Simulation summary

HSE06 hybrid DFT predicts that AgGe2As3 (space group Imm2, #44) has a theoretical bandgap of 0.00 eV.